Calculated properties

1. C6H9GdO9 (P21): r2SCAN+rVV10 effective density of states in the valence band at room temperature 1e+20 per cm³, splitting between the top valence band and the next same-spin band 0.11 eV, energy spacing ΔE between the α- and β-spin valence-band tops 0.03 eV
2. SnZrNi2O6 (R3): r2SCAN+U effective density of states in the valence band at room temperature 9.7e+20 per cm³, splitting between the top valence band and the next same-spin band 0.00 eV, energy spacing ΔE between the α- and β-spin valence-band tops 0.12 eV
3. EuBaNaSi3O9 (P212121): DFT (r2SCAN) effective density of states in the valence band at room temperature 9.7e+20 per cm³, splitting between the top valence band and the next same-spin band 0.00 eV, energy spacing ΔE between the α- and β-spin valence-band tops 0.58 eV
4. BaBi2CoO10P2 (P21/c): r2SCAN+U effective density of states in the valence band at room temperature 3.5e+20 per cm³, splitting between the top valence band and the next same-spin band 0.00 eV, energy spacing ΔE between the α- and β-spin valence-band tops 0.27 eV
5. TiPuK2Te4 (P2/m): r2SCAN+rVV10 effective density of states in the valence band at room temperature 4.3e+18 per cm³, splitting between the top valence band and the next same-spin band 0.38 eV, energy spacing ΔE between the α- and β-spin valence-band tops 0.66 eV
6. CrF3 (R-3): r2SCAN+U+rVV10 effective density of states in the valence band at room temperature 3.1e+21 per cm³, splitting between the top valence band and the next same-spin band 0.01 eV, energy spacing ΔE between the α- and β-spin valence-band tops 2.34 eV
7. Np3YRb4S8 (R-3m): r2SCAN+rVV10 effective density of states in the valence band at room temperature 7e+19 per cm³, splitting between the top valence band and the next same-spin band 0.00 eV, energy spacing ΔE between the α- and β-spin valence-band tops 2.18 eV
8. CuCeRb2F8 (P-1): DFT (r2SCAN) effective density of states in the valence band at room temperature 8.3e+20 per cm³, splitting between the top valence band and the next same-spin band 0.07 eV, energy spacing ΔE between the α- and β-spin valence-band tops 0.03 eV
9. MoNa2Cl6 (R-3): r2SCAN+U+rVV10 effective density of states in the valence band at room temperature 3.7e+20 per cm³, splitting between the top valence band and the next same-spin band 0.02 eV, energy spacing ΔE between the α- and β-spin valence-band tops 0.66 eV
10. Ca3Cu3P4O16 (P21/c): DFT (r2SCAN) effective density of states in the valence band at room temperature 3.5e+20 per cm³, splitting between the top valence band and the next same-spin band 0.00 eV, energy spacing ΔE between the α- and β-spin valence-band tops 0.36 eV
11. Sr4CoFeO8 (Cmmm): r2SCAN+U effective density of states in the valence band at room temperature 7.2e+18 per cm³, splitting between the top valence band and the next same-spin band 0.32 eV, energy spacing ΔE between the α- and β-spin valence-band tops 0.66 eV
12. MnRaF6 (R-3m): r2SCAN+U effective density of states in the valence band at room temperature 4.5e+20 per cm³, splitting between the top valence band and the next same-spin band 0.12 eV, energy spacing ΔE between the α- and β-spin valence-band tops 0.10 eV
13. Co4CsCl8 (P3): r2SCAN+U+rVV10 effective density of states in the valence band at room temperature 7.4e+20 per cm³, splitting between the top valence band and the next same-spin band 1.50 eV, energy spacing ΔE between the α- and β-spin valence-band tops 2.00 eV
14. Ta2FeCa2O8 (C2/c): r2SCAN+U effective density of states in the valence band at room temperature 8.6e+20 per cm³, splitting between the top valence band and the next same-spin band 0.00 eV, energy spacing ΔE between the α- and β-spin valence-band tops 1.04 eV
15. SnCuGd3S7 (P63): DFT (r2SCAN) effective density of states in the valence band at room temperature 4.7e+19 per cm³, splitting between the top valence band and the next same-spin band 0.00 eV, energy spacing ΔE between the α- and β-spin valence-band tops 0.04 eV
16. Na3Th2PuN6 (C2/m): DFT (r2SCAN) effective density of states in the valence band at room temperature 4.9e+19 per cm³, splitting between the top valence band and the next same-spin band 0.54 eV, energy spacing ΔE between the α- and β-spin valence-band tops 0.13 eV
17. MoHgCl5 (P-1): r2SCAN+U+rVV10 effective density of states in the valence band at room temperature 1.1e+20 per cm³, splitting between the top valence band and the next same-spin band 0.09 eV, energy spacing ΔE between the α- and β-spin valence-band tops 0.03 eV
18. CrY3S6 (Pnnm): DFT (r2SCAN) effective density of states in the valence band at room temperature 1.4e+19 per cm³, splitting between the top valence band and the next same-spin band 0.00 eV, energy spacing ΔE between the α- and β-spin valence-band tops 0.03 eV
19. InVF6 (P-31c): r2SCAN+U effective density of states in the valence band at room temperature 2.9e+21 per cm³, splitting between the top valence band and the next same-spin band 0.00 eV
20. Pb2Mn2CrO9 (P-1): r2SCAN+U effective density of states in the valence band at room temperature 2.4e+20 per cm³, splitting between the top valence band and the next same-spin band 0.26 eV, energy spacing ΔE between the α- and β-spin valence-band tops 0.37 eV
21. CsCaCrCl6 (P312): r2SCAN+U+rVV10 effective density of states in the valence band at room temperature 5.2e+20 per cm³, splitting between the top valence band and the next same-spin band 0.00 eV, energy spacing ΔE between the α- and β-spin valence-band tops 0.29 eV
22. NpAc3Na4S8 (R-3m): r2SCAN+rVV10 effective density of states in the valence band at room temperature 4.7e+20 per cm³, splitting between the top valence band and the next same-spin band 0.00 eV, energy spacing ΔE between the α- and β-spin valence-band tops 1.62 eV
23. KFe2HSe4O12 (P2): r2SCAN+U effective density of states in the valence band at room temperature 2.7e+20 per cm³, splitting between the top valence band and the next same-spin band 0.05 eV, energy spacing ΔE between the α- and β-spin valence-band tops 0.12 eV
24. IrCrGdO6 (P-31c): r2SCAN+U effective density of states in the valence band at room temperature 1.3e+20 per cm³, splitting between the top valence band and the next same-spin band 0.00 eV, energy spacing ΔE between the α- and β-spin valence-band tops 0.32 eV